Computed values

r²SCAN + spin-orbit coupling predicts that electrons in CaGa2As2 (P63/mmc) (remark: The undoped crystal's own electrons and holes change the coefficient by 10 μV/K or more up to 10¹⁹ per cm³ at 600 K and up to 10¹⁹ at 900 K, and the second set's often at heavier doping and lower temperature too. Those values hang on the gap, and on giving electrons and holes the same relaxation time. r2SCAN usually makes a gap too narrow. HSE06 gives these bands a gap of 0.47 eV) has a Seebeck coefficient at 900 K and a carrier concentration of 1e+18 cm⁻³ of -23 uV/K, a Seebeck coefficient at 900 K and a carrier concentration of 1e+19 cm⁻³ of -206 uV/K, a Seebeck coefficient at 900 K and a carrier concentration of 1e+20 cm⁻³ of -240 uV/K and a Seebeck coefficient at 900 K and a carrier concentration of 1e+21 cm⁻³ of -120 uV/K.
r²SCAN + spin-orbit coupling gives holes in bütschliite K₂Ca(CO₃)₂ a Seebeck coefficient at 900 K and a carrier concentration of 1e+18 cm⁻³ of 783 uV/K, a Seebeck coefficient at 900 K and a carrier concentration of 1e+19 cm⁻³ of 585 uV/K, a Seebeck coefficient at 900 K and a carrier concentration of 1e+20 cm⁻³ of 387 uV/K and a Seebeck coefficient at 900 K and a carrier concentration of 1e+21 cm⁻³ of 196 uV/K.